With r²SCAN, we obtain for monoclinic Ag4Hf2S4TeSe [#8] a hole eff. mass (directional harmonic avg.) of 0.518 mₑ and a mixing enthalpy with respect to C2/m Ag2HfS2Se and C2/m Ag2HfS2Te of 9.685 meV per atom.